Computed values

RhCuAl2 (#123), neutral V_Al, 32-atom host supercell by GGA-PBE → average DOS within approximately ±0.4 eV of the Fermi level 0.340 states/eV per atom
IrO2 (Pa-3), P substituting for O, 6.25% P by DFT-LDA → average DOS within approximately ±0.4 eV of the Fermi level 0.592 states/eV per atom
Zr4CN3 (#10), Cl_N (site 1 of 3), 1 out of 12 by GGA-PBEsol → average DOS within approximately ±0.4 eV of the Fermi level 0.260 states/eV per atom
MoP (P3m1) by rVV10 → average DOS within approximately ±0.4 eV of the Fermi level 0.387 states/eV per atom
NbSSe (#156) by DFT-LDA (remark: doubtful) → average DOS within approximately ±0.4 eV of the Fermi level 0.684 states/eV per atom
FeCoPdNi (#6) by r²SCAN → average DOS within approximately ±0.4 eV of the Fermi level 0.664 states/eV per atom, electron spin polarization in an energy window around EF -60.13 %, maximum atom-resolved spin moment 3.020 μ_B
Ta2Mo2SSe7 (#156) by r²SCAN+D3(BJ) → average DOS within approximately ±0.4 eV of the Fermi level 0.342 states/eV per atom
MoNiP2 (P-3m1), neutral P-on-Mo antisite, under +0.8% of biaxial strain in the (0001) plane (on the ordered crystal's own axes), 36-atom cell by GGA-PBEsol → average DOS within approximately ±0.4 eV of the Fermi level 0.364 states/eV per atom
TiMo3Te8 (#6), Bi_Te (site 3 of 8), dopant: Bi, 12.5% by rSCAN → average DOS within approximately ±0.4 eV of the Fermi level 0.515 states/eV per atom
Li2AuCd (#225) by WC → average DOS within approximately ±0.4 eV of the Fermi level 0.291 states/eV per atom
Pt2NiPdSi4 (#6) by AM05 → average DOS within approximately ±0.4 eV of the Fermi level 0.271 states/eV per atom
PtPdNi2 (Pmmm), neutral Pd-on-Pt antisite, 32-atom cell by GGA-PBE → average DOS within approximately ±0.4 eV of the Fermi level 1.480 states/eV per atom, electron spin polarization in an energy window around EF -52.72 %, M_tot per cell 17.42 μ_B, maximum atom-resolved spin moment 0.808 μ_B
W2V2S7Te (#156), P_S (site 7 of 7), dopant: P, 14.3% by GGA-PBE → average DOS within approximately ±0.4 eV of the Fermi level 0.555 states/eV per atom, electron spin polarization in an energy window around EF -16.58 %, M_tot per cell 1.433 μ_B, maximum atom-resolved spin moment 0.680 μ_B
Pt3In7 (#229) by optB88-vdW (remark: doubtful) → average DOS within approximately ±0.4 eV of the Fermi level 0.292 states/eV per atom
Ba2TiNbO6 (#123) by optB88-vdW → average DOS within approximately ±0.4 eV of the Fermi level 0.210 states/eV per atom
NbN (#225) by RPBE → average DOS within approximately ±0.4 eV of the Fermi level 0.504 states/eV per atom
Zr4C3N (#221) by GGA-PBE → average DOS within approximately ±0.4 eV of the Fermi level 0.217 states/eV per atom
CuZnS2 (#115), neutral Zn_Cu, 32-atom host supercell by DFT-LDA → average DOS within approximately ±0.4 eV of the Fermi level 0.512 states/eV per atom
Hf3ZnN (Cmcm), neutral Hf vacancy (14-fold site), 30-atom cell by GGA-PBE → average DOS within approximately ±0.4 eV of the Fermi level 0.627 states/eV per atom
Cr3Si-type V3Ge, Al_Ge, 1 out of 8 by GGA-PBEsol (remark: doubtful) → average DOS within approximately ±0.4 eV of the Fermi level 1.202 states/eV per atom
Ta2NbN3 (#8) by GGA-PBE → average DOS within approximately ±0.4 eV of the Fermi level 0.080 states/eV per atom
VPdNi2Ge2 (#99) by MS2 → average DOS within approximately ±0.4 eV of the Fermi level 0.760 states/eV per atom
BaAl4 (#71), at a (100) biaxial strain of -3% by GGA-PBE → average DOS within approximately ±0.4 eV of the Fermi level 0.296 states/eV per atom
Hf3Ti3C2N4 (Cm), neutral Hf vacancy (next to 3 C and 3 N), 36-atom cell by optB88-vdW → average DOS within approximately ±0.4 eV of the Fermi level 0.248 states/eV per atom
InAl2N2P (#156), neutral V_N (next to 3 Al and 1 In), 24-atom host supercell by GGA-PBEsol → average DOS within approximately ±0.4 eV of the Fermi level 0.178 states/eV per atom
WMo2CrN4 (#164), Mn_Cr, 1 out of 4 by DFT-LDA (remark: doubtful) → average DOS within approximately ±0.4 eV of the Fermi level 0.526 states/eV per atom
VMoB4 (Pmmm), neutral V vacancy, 24-atom cell by GGA-PBEsol → average DOS within approximately ±0.4 eV of the Fermi level 0.358 states/eV per atom
HfTe2 (#164), neutral O_i, 27-atom host supercell by PBE+D3(BJ) → average DOS within approximately ±0.4 eV of the Fermi level 0.242 states/eV per atom
Ti5Ge3 (#193) by GGA-PBEsol → average DOS within approximately ±0.4 eV of the Fermi level 0.728 states/eV per atom
NbMoS4 (#187), Bi_Mo, 1 out of 4 by PBE+D3(BJ) (remark: doubtful) → average DOS within approximately ±0.4 eV of the Fermi level 0.516 states/eV per atom
MoNiSi (#216), neutral V_Ni, 24-atom host supercell by GGA-PBEsol → average DOS within approximately ±0.4 eV of the Fermi level 0.934 states/eV per atom, electron spin polarization in an energy window around EF 7.48 %, maximum atom-resolved spin moment 0.270 μ_B
Hf2Zr3N5 (C2/m), neutral Hf vacancy, 30-atom cell by r²SCAN → average DOS within approximately ±0.4 eV of the Fermi level 0.236 states/eV per atom